Simulation summary

1. rock-salt lanthanum nitride, -1.2% [001] uniaxial strain: r2SCAN+rVV10 energy difference ΔE with respect to the unstrained lattice 1.654 meV/atom, axial stress under uniaxial loading (tensile positive) -2.375 GPa
2. GaIn$_{2}$N$_{3}$ (P3m1, trigonal), under +3% shear between [1$\bar{1}$00] and [0001]: PET-MAD-S 1.6 (machine-learned potential) energy difference ΔE with respect to the unstrained lattice 2.209 meV/atom, shearing stress (τ) 1.649 GPa
3. WMoSe4 (Pmma), +3% biaxial strain in the (100) plane: GFN1-xTB (tight binding) energy difference ΔE with respect to the unstrained lattice 18.29 meV/atom, direction-averaged in-plane stress σ$_{ip}$ (positive for tension) 4.794 GPa
4. δ-AuSn (P63/mmc), -2% uniaxial strain along [11-20]: PET-MAD-S 1.6 (machine-learned potential) energy difference ΔE with respect to the unstrained lattice 1.635 meV/atom, axial stress under uniaxial loading (tensile positive) -1.037 GPa
5. CuAlTe$_{2}$ (copper aluminum ditelluride) (P3m1, trigonal), (0001) in-plane biaxial strain of -2%: GGA-PBEsol energy difference ΔE with respect to the unstrained lattice 7.855 meV/atom, direction-averaged in-plane stress σ$_{ip}$ (positive for tension) -2.327 GPa
6. ordered Ta$_{0.5}$Nb$_{0.5}$W$_{2.5}$Mo$_{0.5}$ (R3m, rhombohedral), (0001) in-plane biaxial strain of -0.8%: GGA-PBEsol energy difference ΔE with respect to the unstrained lattice 3.007 meV/atom, direction-averaged in-plane stress σ$_{ip}$ (positive for tension) -3.645 GPa
7. MoSeTe (R3m, rhombohedral), (0001) in-plane biaxial strain of +2%: optB88-vdW energy difference ΔE with respect to the unstrained lattice 9.666 meV/atom, direction-averaged in-plane stress σ$_{ip}$ (positive for tension) 3.131 GPa
8. Sn2S3Se (P3m1), +1.5% biaxial strain in the (0001) plane: PBE+D3(BJ) energy difference ΔE with respect to the unstrained lattice 4.334 meV/atom, direction-averaged in-plane stress σ$_{ip}$ (positive for tension) 1.939 GPa
9. Co$_{3}$Fe$_{2}$Ni$_{3}$ (Pmmm, orthorhombic), (001) in-plane biaxial strain of +4.5%: MEAM (force field) energy difference ΔE with respect to the unstrained lattice 33.82 meV/atom, direction-averaged in-plane stress σ$_{ip}$ (positive for tension) 9.558 GPa
10. ordered CdS$_{0.5}$Se$_{0.5}$ (P3m1, trigonal), (0001) in-plane biaxial strain of -2.4%: GGA-PBE energy difference ΔE with respect to the unstrained lattice 9.226 meV/atom, direction-averaged in-plane stress σ$_{ip}$ (positive for tension) -2.072 GPa
11. MoSi$_{6}$W$_{2}$ (C2/m, monoclinic), (010) in-plane biaxial strain of -1%: MACE-MPA-0 (machine-learned potential) energy difference ΔE with respect to the unstrained lattice 5.151 meV/atom, direction-averaged in-plane stress σ$_{ip}$ (positive for tension) -6.148 GPa
12. Li2Fe3TeO8 (P63mc), +0.75% biaxial strain in the (0001) plane: MACE-MPA-0 (machine-learned potential) energy difference ΔE with respect to the unstrained lattice 0.809 meV/atom, direction-averaged in-plane stress σ$_{ip}$ (positive for tension) 1.519 GPa
13. AlSn (P$\bar{6}$m2, hexagonal), -3% [0001] uniaxial strain: DFT-LDA (remark: doubtful) energy difference ΔE with respect to the unstrained lattice 8.308 meV/atom
14. In6GaAlN8 (P3m1), -1.5% biaxial strain in the (0001) plane: MACE-MPA-0 (machine-learned potential) energy difference ΔE with respect to the unstrained lattice 5.553 meV/atom, direction-averaged in-plane stress σ$_{ip}$ (positive for tension) -4.091 GPa
15. ordered TaAs$_{0.5}$P$_{0.5}$ (Imm2, orthorhombic), +4.5% [010] uniaxial strain: r²SCAN energy difference ΔE with respect to the unstrained lattice 22.74 meV/atom, axial stress under uniaxial loading (tensile positive) 9.950 GPa
16. ThSbTe (P4/nmm), +1.5% biaxial strain in the (001) plane: MACE-MPA-0 (machine-learned potential) energy difference ΔE with respect to the unstrained lattice 5.940 meV/atom, direction-averaged in-plane stress σ$_{ip}$ (positive for tension) 2.080 GPa
17. BrCl$_{2}$CsPb perovskite (P4/mmm, tetragonal), (100) in-plane biaxial strain of -2%: MACE-MPA-0 (machine-learned potential) energy difference ΔE with respect to the unstrained lattice 5.182 meV/atom, direction-averaged in-plane stress σ$_{ip}$ (positive for tension) -1.086 GPa
18. AlAsIn$_{2}$N$_{2}$ (Pm, monoclinic), (010) in-plane biaxial strain of -0.8%: MACE-MPA-0 (machine-learned potential) energy difference ΔE with respect to the unstrained lattice 1.111 meV/atom, direction-averaged in-plane stress σ$_{ip}$ (positive for tension) -1.278 GPa
19. half-Heusler PdSbSc, (110) in-plane biaxial strain of +0.75%: GGA-PBEsol energy difference ΔE with respect to the unstrained lattice 1.312 meV/atom, direction-averaged in-plane stress σ$_{ip}$ (positive for tension) 1.420 GPa
20. Ba2ZrPbO6 (P4/mmm), +2% uniaxial strain along [001]: r²SCAN energy difference ΔE with respect to the unstrained lattice 4.232 meV/atom, axial stress under uniaxial loading (tensile positive) 4.325 GPa
21. N$_{4}$O$_{4}$Ta$_{3}$V (Cm, monoclinic), +3% [010] uniaxial strain: RPBE energy difference ΔE with respect to the unstrained lattice 9.400 meV/atom, axial stress under uniaxial loading (tensile positive) 7.535 GPa
22. LaZn2Pt3 (Cmmm), +0.8% uniaxial strain along [010]: GGA-PBE energy difference ΔE with respect to the unstrained lattice 0.348 meV/atom, axial stress under uniaxial loading (tensile positive) 0.703 GPa
23. 15R-silicon carbide (R3m, rhombohedral), (0001) in-plane biaxial strain of -1%: MEAM (force field) energy difference ΔE with respect to the unstrained lattice 3.878 meV/atom, direction-averaged in-plane stress σ$_{ip}$ (positive for tension) -6.037 GPa
24. KInTe2 (I4/mcm), +4.5% biaxial strain in the (110) plane: PET-MAD-S 1.6 (machine-learned potential) energy difference ΔE with respect to the unstrained lattice 18.61 meV/atom, direction-averaged in-plane stress σ$_{ip}$ (positive for tension) 1.765 GPa